With r2SCAN, we obtain for HfO4Si [No. 141] a minimum optical phonon frequency ω_min at the Γ point (imaginary modes negative) of 144.5 cm-1. With PBEsol, we obtain for CrGe [No. 198] (+0.5% biaxial strain in the (001) plane) a minimum optical phonon frequency ω_min at the Γ point (imaginary modes negative) of 132.5 cm-1.